Calculated properties

When a shorted thin-film capacitor of wurtzite-structured AlN(0001) with Ni-terminated NiSi$_2$(001) as top and bottom electrodes (8 cation planes thick, fluorite-type NiSi2 strained to fit the film, abrupt single-domain model, at the interface that the polarization points away from) is calculated with r²SCAN+rVV10 (remark: not checked against measurements; an electrode reconstructed), the areal density of contacts from the film's N to the electrode's Si is 5.3 per nm², the shortest length of contacts from the film's N to the electrode's Si is 1.78 Å, the mean length of contacts from the film's N to the electrode's Si is 1.79 Å, the areal density of contacts from the film's N to the electrode's Ni is 6.7 per nm², the shortest length of contacts from the film's N to the electrode's Ni is 1.95 Å and the mean length of contacts from the film's N to the electrode's Ni is 1.99 Å. We ran r²SCAN+rVV10 on a shorted thin-film capacitor of wurtzite-structured Al$_{0.67}$Sc$_{0.33}$N(0001) with Si-terminated CoSi$_2$(111) as top and bottom electrodes (8 cation planes thick, ordered alloy with zigzag chains of the rarer cation, fluorite-type CoSi2 strained to fit the film, abrupt single-domain model, at the interface that the polarization points away from) (remark: not checked against measurements; an electrode reconstructed) and found that its areal density of contacts from the film's N to the electrode's Si is 8.4 per nm², its shortest length of contacts from the film's N to the electrode's Si is 1.79 Å, its mean length of contacts from the film's N to the electrode's Si is 1.85 Å, its areal density of contacts from the film's N to the electrode's Co is 2.4 per nm², its shortest length of contacts from the film's N to the electrode's Co is 2.11 Å and its mean length of contacts from the film's N to the electrode's Co is 2.13 Å.